## Y₅RhIr₄ (P4/mmm)
DFT-r2SCAN results
plasma frequency ωp: 3.21 eV
Fermi-surface rms average of vF: 5.66 ×10⁵ m/s
λ × ρ0: 31.0 ×10⁻¹⁶ Ω m²
minimum unscreened plasma frequency: 2.81 eV
max. plasma freq.: 3.90 eV
resistivity × MFP along the best axis: 22.2 ×10⁻¹⁶ Ω m²

## Sc2Ru4Ga3 (C2/m)
DFT-r2SCAN results
plasma frequency ωp: 2.68 eV
Fermi-surface rms average of vF: 3.49 ×10⁵ m/s
λ × ρ0: 25.3 ×10⁻¹⁶ Ω m²
minimum unscreened plasma frequency: 2.18 eV
max. plasma freq.: 3.17 eV
resistivity × MFP along the best axis: 18.8 ×10⁻¹⁶ Ω m²

## Ti₆C₅F (C2/m)
DFT-r2SCAN results
plasma frequency ωp: 3.95 eV
Fermi-surface rms average of vF: 4.42 ×10⁵ m/s
λ × ρ0: 14.3 ×10⁻¹⁶ Ω m²
minimum unscreened plasma frequency: 3.69 eV
max. plasma freq.: 4.30 eV
resistivity × MFP along the best axis: 12.7 ×10⁻¹⁶ Ω m²

## Y₄Mg₃Au (P4/mmm)
DFT-r2SCAN results
plasma frequency ωp: 3.29 eV
Fermi-surface rms average of vF: 4.03 ×10⁵ m/s
λ × ρ0: 19.6 ×10⁻¹⁶ Ω m²
minimum unscreened plasma frequency: 3.16 eV
max. plasma freq.: 3.35 eV
resistivity × MFP along the best axis: 19.0 ×10⁻¹⁶ Ω m²

## LaY₃B₂₄ (Cmmm)
DFT-r2SCAN results
plasma frequency ωp: 5.08 eV
Fermi-surface rms average of vF: 9.38 ×10⁵ m/s
λ × ρ0: 18.8 ×10⁻¹⁶ Ω m²
minimum unscreened plasma frequency: 4.69 eV
max. plasma freq.: 5.59 eV
resistivity × MFP along the best axis: 16.2 ×10⁻¹⁶ Ω m²

## CuAuGa (I4mm)
DFT-r2SCAN results
plasma frequency ωp: 8.07 eV
Fermi-surface rms average of vF: 12.1 ×10⁵ m/s
λ × ρ0: 9.32 ×10⁻¹⁶ Ω m²
minimum unscreened plasma frequency: 7.76 eV
max. plasma freq.: 8.22 eV
resistivity × MFP along the best axis: 9.01 ×10⁻¹⁶ Ω m²

## LaMgAgSn₂ (I4̄m2)
DFT-r2SCAN results
plasma frequency ωp: 3.55 eV
Fermi-surface rms average of vF: 4.18 ×10⁵ m/s
λ × ρ0: 18.5 ×10⁻¹⁶ Ω m²
minimum unscreened plasma frequency: 3.04 eV
max. plasma freq.: 4.40 eV
resistivity × MFP along the best axis: 11.4 ×10⁻¹⁶ Ω m²

## Mg₃Hf₂Ni₂ (Cmmm)
DFT-r2SCAN results
plasma frequency ωp: 4.06 eV
Fermi-surface rms average of vF: 5.44 ×10⁵ m/s
λ × ρ0: 17.3 ×10⁻¹⁶ Ω m²
minimum unscreened plasma frequency: 2.77 eV
max. plasma freq.: 4.63 eV
resistivity × MFP along the best axis: 13.5 ×10⁻¹⁶ Ω m²

## Mg2RuZn (Imm2)
DFT-r2SCAN results
plasma frequency ωp: 4.59 eV
Fermi-surface rms average of vF: 5.27 ×10⁵ m/s
λ × ρ0: 12.7 ×10⁻¹⁶ Ω m²
minimum unscreened plasma frequency: 3.75 eV
max. plasma freq.: 5.12 eV
resistivity × MFP along the best axis: 10.3 ×10⁻¹⁶ Ω m²

## YScMo2 (P4mm)
DFT-r2SCAN results
plasma frequency ωp: 3.89 eV
Fermi-surface rms average of vF: 3.71 ×10⁵ m/s
λ × ρ0: 12.8 ×10⁻¹⁶ Ω m²
minimum unscreened plasma frequency: 3.11 eV
max. plasma freq.: 4.22 eV
resistivity × MFP along the best axis: 11.2 ×10⁻¹⁶ Ω m²

## Sr₂NiRh₃Ga₄ (P4̄m2)
DFT-r2SCAN results
plasma frequency ωp: 3.74 eV
Fermi-surface rms average of vF: 5.01 ×10⁵ m/s
λ × ρ0: 18.4 ×10⁻¹⁶ Ω m²
minimum unscreened plasma frequency: 3.03 eV
max. plasma freq.: 4.04 eV
resistivity × MFP along the best axis: 15.7 ×10⁻¹⁶ Ω m²

## Cr₂Ni₉Cu (P4/mmm)
DFT-r2SCAN results
plasma frequency ωp: 3.01 eV
Fermi-surface rms average of vF: 2.01 ×10⁵ m/s
λ × ρ0: 12.7 ×10⁻¹⁶ Ω m²
minimum unscreened plasma frequency: 2.13 eV
max. plasma freq.: 3.36 eV
resistivity × MFP along the best axis: 10.7 ×10⁻¹⁶ Ω m²

## Sc₂CuAl (Amm2)
DFT-r2SCAN results
plasma frequency ωp: 3.55 eV
Fermi-surface rms average of vF: 3.59 ×10⁵ m/s
λ × ρ0: 15.2 ×10⁻¹⁶ Ω m²
minimum unscreened plasma frequency: 2.67 eV
max. plasma freq.: 4.71 eV
resistivity × MFP along the best axis: 9.73 ×10⁻¹⁶ Ω m²

## Ca₂PdAuP₂ (P6̄m2)
DFT-r2SCAN results
plasma frequency ωp: 4.13 eV
Fermi-surface rms average of vF: 8.89 ×10⁵ m/s
λ × ρ0: 25.9 ×10⁻¹⁶ Ω m²
minimum unscreened plasma frequency: 0.20 eV
max. plasma freq.: 5.05 eV
resistivity × MFP along the best axis: 17.3 ×10⁻¹⁶ Ω m²

## MoAlSi (P3₂12)
DFT-r2SCAN results
plasma frequency ωp: 2.98 eV
Fermi-surface rms average of vF: 2.92 ×10⁵ m/s
λ × ρ0: 18.0 ×10⁻¹⁶ Ω m²
minimum unscreened plasma frequency: 2.43 eV
max. plasma freq.: 3.84 eV
resistivity × MFP along the best axis: 11.9 ×10⁻¹⁶ Ω m²

## Sc₄Cu₂AgGa (R3̄m)
DFT-r2SCAN results
plasma frequency ωp: 4.45 eV
Fermi-surface rms average of vF: 4.53 ×10⁵ m/s
λ × ρ0: 11.7 ×10⁻¹⁶ Ω m²
minimum unscreened plasma frequency: 4.23 eV
max. plasma freq.: 4.56 eV
resistivity × MFP along the best axis: 11.2 ×10⁻¹⁶ Ω m²